Within HISS, a missing As atom near the interface of Al₂O₃ on In₀.₅Ga₀.₅As(001) terminated by cations (In₀.₅Ga₀.₅As side of interface 2 between the lower cation-terminated In₀.₅Ga₀.₅As(001) surface and Al₂O₃, depth 4.8 Å, site bonded to 2 Ga and 2 In) (remark: one site in one model; one charge is only metastable; the same calculation in HSE06 missed its lab check) is found to have a thermodynamic charge-state transition energy (+3/+1) from the valence band top of In₀.₅Ga₀.₅As of -0.01 eV, a thermodynamic charge-state transition energy (+2/+1) from the valence band top of In₀.₅Ga₀.₅As of -0.32 eV and a thermodynamic charge-state transition energy (+1/-1) from the valence band top of In₀.₅Ga₀.₅As of 0.94 eV.
Within optB88-vdW//rev-vdW-DF2, the reaction IrCp(CO)2* → Ir(CO)2* + (Cp)* on Si-terminated IrSi(011) (axes b < a < c) (remark: the same calculation in rev-vdW-DF2 missed its lab check) is found to have a transition-state energy relative to the adsorbed reactant of 0.09 eV and a transition-state energy relative to the gas-phase reactant of -1.96 eV.
the first intermediate in the aqueous cleavage of the Si-O bond of Si(OH)3-OAl(OH)3⁻ (a cluster model of a silicate of Al) by HF with H3O⁺ (3 further explicit waters, etchant at 1 mol/L, its parts already together, associative path; at this point: adduct) was studied in B3LYP-D4/C-PCM, where its Si–O(leaving group) distance equals 1.634 angstrom, its Si-F bond length (entering group) equals 1.819 angstrom and its entering group–reaction centre–leaving group bond angle equals 91 °.
an O dangling bond (backed by two Hf) with Cl in place of the O near the interface of amorphous HfO2 on monolayer WSe2 (1.1 angstroms inside the HfO₂ (amorphous) from interface 1) was studied in HSE06+D3(BJ) (remark: one site in one model; shallow levels aren't counted), where its stable charge state across the band gap of monolayer WSe₂ equals 0.00 e.
tetragonal (P42/nmc) Hf₀.₅Zr₀.₅O₂ co-doped with Gd on 12.5% and Si on 6.25% of the cation sites, with compensating vacancies on 3.12% of the O sites (zero pressure, one Hf₁₃Zr₁₃Gd₄Si₂O₆₂ SQS) was studied in DFT-PBEsol (remark: not checked against measurements; the tetragonal cell is distorted, and is tetragonal only on average), where its shortest pseudocubic lattice parameter equals 5.075 angstrom, its bpc (apc ≤ bpc ≤ cpc) equals 5.124 angstrom and its length of the longest pseudocubic cell edge equals 5.140 angstrom.
an isolated pair of neutral Ba and Re atoms (lowest electronic state found, relative to the separate atoms) was studied in scalar-relativistic LDA (remark: not checked against measurements; lacks spin-orbit coupling, which matters here), where its pair potential V(r) at r = 1.2 Å equals 126.8 eV, its pair potential V(r) at r = 1.3 Å equals 80.48 eV, its pair potential V(r) at r = 1.4 Å equals 50.70 eV, its pair potential V(r) at r = 1.5 Å equals 31.06 eV, its pair potential V(r) at r = 1.6 Å equals 18.30 eV and its pair potential V(r) at r = 1.8 Å equals 4.961 eV.
Cl on O's site in wurtzite BeO (P63mc) (charge +1) was studied in DFT-PBEsol, where its minimum principal value of the onsite force-constant tensor Φii of the chlorine atom equals 16.9 eV/Å², its intermediate principal value of the onsite force-constant tensor Φii of the chlorine atom equals 17.5 eV/Å² and its on-site spring constant k_max of chlorine in the direction of greatest stiffness equals 17.5 eV/Å².
the aqueous reaction in which a water molecule, assisted by HF, cleaves the Si-F bond of Si(OH)₂F-F (explicit solvation by 3 further H2O, 1 mol dm⁻³ etchant, by an associative mechanism) was studied in r2SCAN-D4/SMD//B3LYP-D4 (remark: this method missed its lab check; the change with temperature is unreliable), where its log10 of the Eyring rate constant per bond (s⁻¹) at 80 °C and 1 M etchant equals 4.3.
the gas-phase reaction SiI4 + HF → SiFI3 + HI was studied in r2SCAN-D4//PBE0-D3(BJ) (remark: not checked against measurements; the barrier from the reactants' complex may be much higher), where its single-step enthalpy barrier at 298 K from separated reactants equals 108.9 kJ/mol.
Within B2GP-PLYP-D3(BJ)//ωB97X-D3(BJ), the gas-phase dissociative ionization e⁻ + AlCl2(NHtBu) → AlCl2⁺ + NHtBu + 2 e⁻ (remark: not checked against measurements) is found to have a thermochemical threshold Eth(0 K) of 12.12 eV.
transition state 2 of the B(OH)₂-OB(OH)₂ + OH⁻ reaction in aqueous solution (B–O scission, cluster model of B₂O₃) (3 further explicit waters, etchant at 1 mol/L, associative path; at this point: B-O breaks) was studied in B3LYP-D4/C-PCM, where its B–O(leaving group) distance equals 2.185 angstrom and its magnitude of the imaginary wavenumber equals 174 cm^-1.
Within r2SCAN+rVV10, 6-atom Pt cluster on CH₃-covered Si(111) with full coverage of one CH₃ on each top-layer Si atom (remark: this method missed its lab check; reactions weren't searched for, so a lower one may exist) is found to have an energy of the surface-bond-breaking configuration relative to the lowest-energy intact configuration of -1.06 eV.
Within optB88-vdW//rev-vdW-DF2, tetragonal WSi₂(112) slab with Si termination and a CH₃O adsorbate layer (in-plane cell area 1.24 nm²) (remark: not checked against measurements; the surface itself rearranges; may be far too high, as forms that rebuild the surface were set aside) is found to have an average formation energy ΔE_form per adsorbed species at 11.3 adsorbates/nm², with gaseous CH₄, H₂O and H₂ as references of 0.25 eV.
Within LAK on r2SCAN geometries, an O atom (neighbours Zn at 2.03 Å (which has 4 O), In at 2.17 Å (5 O), In at 2.31 Å (4 O), In at 2.49 Å (5 O); 3.02 Å from the defect) at an O vacancy (charge +1; the missing O was bonded to 2 In and 1 Zn; nearest metals In at 2.0 Å, Zn at 2.1 Å, In at 2.3 Å, In at 3.1 Å and Zn at 3.8 Å) in amorphous In-Zn oxide (In:Zn = 1:1) (remark: a learned potential made the glass; it may ionize in a larger cell; this form is never the stable one in HSE06) is found to have a local s spin magnetization inside the PAW sphere of 0.007 electrons and a np↑ − np↓ within the atomic PAW sphere of 0.060 electrons.
wz-AlN with O impurities on 6.25% of anion lattice sites, compensated by vacancies on 2.08% of cation lattice sites ((0001) film, ε_biaxial = +3%, Al₄₇N₄₅O₃ per cell) was studied in DFT (r2SCAN) (remark: not checked against measurements), where its lattice parameter a equals 3.201 angstrom and its lattice parameter c equals 4.876 angstrom.
the Langmuir-Hinshelwood step hfac* + CH₃OH* → Hhfac* + CH₃O* on Ir(111) (Hhfac: hexafluoroacetylacetone (enol), hfac: hexafluoroacetylacetonate) was studied in harmonic transition-state theory on rev-vdW-DF2 (remark: this method missed its lab check on barriers), where its log10 of the reverse reaction rate per site in s⁻¹ at unit coverages and 300 °C equals 13.1.
The reaction C6H6N* + H2O → aniline + OH* at a full inhibitor layer of aniline (bound by aniline → C6H6N* + ½ H2; 2.0 per nm²) on bare Co(0001) (1.47 nm² cell) was studied in r2SCAN+rVV10 (remark: an unconfirmed saddle; the reference surface isn't in its lowest form; the saddle covers only part of the step; the top comes before the co-reactant splits), where its H–N separation at the saddle point for the bond that forms equals 1.77 angstrom, its O–H separation at the saddle point for the bond that breaks equals 1.00 angstrom, its shorter of the two scissile nitrogen–cobalt bond distances at the transition state equals 2.04 angstrom, its nitrogen–cobalt distance in the transition state for the longer of the two such bonds broken in the reaction equals 3.30 angstrom, its C-Co interatomic distance at the TS geometry (min. of 6 bonds broken in the reaction) equals 2.08 angstrom and its longest of the 6 scissile C–Co bond lengths in the TS geometry equals 2.61 angstrom.
The F_O-Hᵢ complex in ordered Hf₀.₅Zr₀.₅O₂ (Pc, no. 7) (chemically ordered alloy, most stable configuration at every charge state) was studied in hybrid DFT (HSE06) (remark: not checked against measurements), where its relaxation volume ΔV_rel of the 0 charge state equals 2.7 Å³, its slope of the defect formation energy versus biaxial strain in the (001) plane (tensile positive) for charge state 0 equals -11 meV/% and its dE_f/dε (uniaxial stress ∥ [100], tensile ε > 0, q = 0) equals 10 meV/%.
P42/nmc-phase Hf₀.₅Zr₀.₅O₂ (tetragonal) (epitaxially strained to the (111) plane of the polar phase at 0% biaxial strain, in its own lowest-energy orientation, single Hf₁₆Zr₁₆O₆₄ SQS) was studied in DFT-PBEsol (remark: the same calculation in r2SCAN+rVV10 missed its lab check; functionals disagree widely), where its average low-frequency dielectric constant at constant strain equals 64.0, its static permittivity normal to the film at fixed strain, with its fourfold axis at about 55° to the film's normal equals 68.5, its minimum principal static dielectric constant (clamped, constant strain) equals 18.7, its intermediate principal static dielectric constant at constant strain equals 77.6 and its maximum principal value of the clamped static dielectric tensor (constant strain) equals 95.8.
Within DFT (r2SCAN), P on Si's site next to a vacancy of C in 3C-SiC (F-43m) (in its lowest form at each charge) (remark: not checked against measurements) is found to have a (+/0) defect level above the top of the valence band of 1.68 eV, a pressure coefficient of the (+1/0) charge transition level with respect to the valence band edge of 0 meV/GPa and a shift per unit pressure of the (+1/0) trap depth measured from the conduction band edge, EC − ET of -2 meV/GPa.
Within r2SCAN+rVV10//rev-vdW-DF2, the surface step CH₃C(O)NC* + O* → CH₂C(O)NC* + OH* on the (101̄5) face of ruthenium (remark: not checked against measurements) is found to have a reaction energy at infinite separation of the adsorbed species of 0.05 eV.
Within PBEsol on r2SCAN geometries, an extra Ga atom in amorphous Si2N2O (charge +1, mean over cells) (remark: not checked against measurements; a learned potential made the glass; the guest binds to a flaw of the glass in some cells) is found to have an Em (10 Å, from lowest-energy site) of 2.62 eV.
A Cuᵢ center in zincblende AlAs (F4̄3m, no. 216) (in the lowest-energy configuration along its migration path) was studied in DFT-PBEsol (remark: not checked against measurements), where its elastic dipole P at charge +1, Fermi level at the valence band maximum, with Pij = P δij (positive for expansion of the host) equals 2.4 eV.
Within DFT (r2SCAN), an O atom (bonded to 2 Ga and 2 Zn; 2.46 Å from the defect) at an O vacancy holding one H (charge -1; as H on metal; the missing O was bonded to 3 Ga; nearest metals Ga at 1.8 Å, Ga at 2.0 Å, Ga at 2.3 Å, In at 2.8 Å and Ga at 2.9 Å) in amorphous In-Ga-Zn oxide (In:Ga:Zn = 1:4:1) (remark: such values missed their lab check; a learned potential made the glass; metals trap two of the electrons, and in HSE06 such forms are almost never as stable as charge +1; includes a lasting rearrangement of the glass) is found to have a nuclear quadrupole coupling constant C_Q of ¹⁷O of 3.12 MHz and an electric-field-gradient (EFG) asymmetry η of 0.42.
Within LAK on r2SCAN geometries, an In atom (with a share of the trapped electrons; neighbours O at 2.11, 2.12, 2.17 and 2.20 Å; nearest metal Zn at 2.60 Å; 2.17 Å from the defect) at an O vacancy holding one H (charge -1; as H on metal; the missing O was bonded to 1 In, 1 Ga and 2 Zn; nearest metals Zn at 1.6 Å, In at 2.0 Å, In at 2.2 Å, Zn at 2.3 Å and Ga at 3.0 Å) in a-In–Ga–Zn–O with cation ratio In:Ga:Zn = 4:2:3 (remark: such values missed their lab check, which had only other elements; a learned potential made the glass; it may ionize in a larger cell; metals trap two of the electrons, and in HSE06 such forms are almost never as stable as charge +1) is found to have a ¹¹⁵In NQCC (C_Q) of -188 MHz and an electric-field-gradient (EFG) asymmetry η of 0.28.
the gas-phase abstraction Ir(MeCp)(chd) + O → Ir(cyclo[C(CH2)CHCHCHCH])(chd) + OH (chd: 1,3-cyclohexadiene) was studied in PBE0-D3(BJ)//ωB97X-D3(BJ) (remark: the same calculation in ωB97M-V missed its lab check on transition metals' reaction enthalpies), where its enthalpy of reaction at 298 K equals -51.1 kJ/mol.
Within PBE0-D3(BJ), the gas-phase reaction Ta(NEt)(OH)3 → Ta(NEt)(OH)2 + OH is found to have a Ta-O bond distance to the departing ligand in the reactant complex of 1.910 angstrom, a Σ(Wiberg-Mayer bond orders) to the leaving ligand of 0.93, a compliance-based force constant of the bond that breaks of 381 N/m, a net charge on the dissociating ligand in the undissociated reactant from Bader analysis of -0.63 e and an electronic dissociation energy to unrelaxed fragments of 542 kJ/mol.
The etch step (*O)3Si(OH) + HF(g) → (*O)2SiF(OH) + *OH (HF breaking the Si-O back bond) on amorphous SiO2 with 4.1 OH per nm² (at a site where one Si atom starts bonded to O at 1.60, O at 1.63, O at 1.64, O at 1.64 Å, 1.45 nm² cell) was studied in r2SCAN+rVV10 (remark: one patch of a glass that a learned potential made; one site of one small amorphous model; the surface is metastable, as it has a lower form), where its ZPE correction to the activation energy from the adsorbed state equals -0.04 eV, its zero-point vibrational energy correction to the TS energy, with separated reactants as the zero of energy equals 0.04 eV, its zero-point energy change upon adsorption prior to reaction equals 0.08 eV and its zero-point vibrational energy correction to the reaction energy, separated reactants to product equals 0.07 eV.
the gas-phase dissociative electron attachment e⁻ + TaCl3(OMe) → TaCl2(OMe) + Cl⁻ was studied in ωB97M-V//ωB97X-D3(BJ) (remark: not checked against measurements; spin-contaminated), where its thermochemical threshold Eth(0 K) equals 0.63 eV.
ZnO (space group P63mc) doped with 1.2×10²¹ cm⁻³ Sc (2.78% of the Zn sublattice) (neutral dopants in a periodic supercell, undoped r2SCAN lattice parameters, without SOC) was studied in HSE06 on r2SCAN geometries (remark: not checked against measurements), where its height of the Fermi level above the conduction band bottom in the undoped crystal with the same free-electron density and a uniform neutralising background equals 1.214 eV.
Within DFT (r2SCAN), an extra F atom in amorphous Ti37Al27C36 (in one cell, at the most stable site, with nearby atoms Al 1.77, Al 1.81, Al 2.56 Å away) (remark: a learned potential made the glass) is found to have an est. partial vol. of F of 5.3 Å³ and a max. displacement u_max of the host atoms (reached by Al) of 0.72 angstrom.
Within ωB97M-V//ωB97X-D3(BJ), gaseous NiCp (name: (cyclopentadienyl)nickel) (remark: a ground state's spin is unsure) is found to have an E(anion, optimized) − E(anion, neutral geometry) of -0.05 eV.